{"formula": "Mo3Ir", "sg": "Pm-3n", "xc": "revPBE", "density of states N(E) averaged over approximately EF ± 0.4 eV [states/eV per atom]": 1.120}
{"formula": "monoclinic C₃GePbSi₂Sn", "sg": "No. 6", "xc": "PBEsol", "density of states N(E) averaged over approximately EF ± 0.4 eV [states/eV per atom]": 0.069, "E_mix (ref. GeSi₃C₃Sn and GePb₃C₃Sn, both Pmm2) [meV/atom]": 73.59}
{"formula": "orthorhombic AsNiP", "sg": "No. 29", "case": "neutral Ni vacancy, 24 atoms/cell", "xc": "PBE+rVV10L", "density of states N(E) averaged over approximately EF ± 0.4 eV [states/eV per atom]": 0.362}
{"formula": "germanium", "case": "neutral monovacancy, 32 atoms/cell", "xc": "optB88-vdW", "density of states N(E) averaged over approximately EF ± 0.4 eV [states/eV per atom]": 0.235}
{"formula": "CIY", "case": "neutral I vacancy in a sheet, 24 atoms/cell", "xc": "PBEsol", "density of states N(E) averaged over approximately EF ± 0.4 eV [states/eV per atom]": 0.286}
{"formula": "NbMoN2", "sg": "P63/mmc", "case": "Pb substituting for Nb, 1 in 8", "xc": "PBE", "density of states N(E) averaged over approximately EF ± 0.4 eV [states/eV per atom]": 0.314}
{"formula": "(101̄0)-oriented hcp zinc surface", "sg": "No. 194", "case": "13.8 Å slab", "xc": "PBEsol", "density of states N(E) averaged over approximately EF ± 0.4 eV [states/eV per atom]": 0.266}
{"formula": "tetragonal lanthanum nickel phosphide LaNi₂P₂", "sg": "No. 139", "case": "Co substituting for Ni, substitution level 1/10", "xc": "PBE", "density of states N(E) averaged over approximately EF ± 0.4 eV [states/eV per atom]": 0.524, "spin polarization near EF [%]": -4.40, "total magnetization of the cell [μB]": 0.393, "largest atomic spin magnetic moment [μB]": 0.368}
{"formula": "rhombohedral Pt-Ni-Al compound Pt₃NiAl₄", "sg": "No. 146", "xc": "r2SCAN", "remark": "doubtful", "density of states N(E) averaged over approximately EF ± 0.4 eV [states/eV per atom]": 0.182}
{"formula": "trigonal tungsten molybdenum nitride WMoN₂", "sg": "No. 156", "case": "neutral W vacancy, 36-atom simulation cell, +1% equibiaxial strain parallel to (0001)", "xc": "PBE", "density of states N(E) averaged over approximately EF ± 0.4 eV [states/eV per atom]": 0.481}
{"formula": "orthorhombic Ti-Nb-Al compound TiNbAl₆", "sg": "No. 65", "xc": "revPBE", "density of states N(E) averaged over approximately EF ± 0.4 eV [states/eV per atom]": 0.330}
{"formula": "monoclinic molybdenum cobalt nickel boride Mo₆CoNiB₆", "sg": "No. 12", "xc": "PW91", "density of states N(E) averaged over approximately EF ± 0.4 eV [states/eV per atom]": 0.412}
{"formula": "Be2GaTi3", "sg": "P-3m1", "case": "neutral Be-on-Ti antisite (next to 6 Be, 2 Ga and 6 Ti), 36-atom cell", "xc": "PBE", "density of states N(E) averaged over approximately EF ± 0.4 eV [states/eV per atom]": 0.652}
{"formula": "hexagonal titanium molybdenum sulfide TiMoS₄", "sg": "No. 187", "case": "P substituting for S (next to 3 Mo), substitution level 1/16", "xc": "PBE+D3(BJ)", "density of states N(E) averaged over approximately EF ± 0.4 eV [states/eV per atom]": 0.366}
{"formula": "tetragonal lithium silver tin arsenide LiAgSnAs₂", "sg": "No. 115", "xc": "LDA", "density of states N(E) averaged over approximately EF ± 0.4 eV [states/eV per atom]": 0.182}
{"formula": "NbTi3Si2Ge2", "sg": "Pmmm", "case": "Sb substituting for Si, 12.5% Sb", "xc": "PBE", "density of states N(E) averaged over approximately EF ± 0.4 eV [states/eV per atom]": 0.609}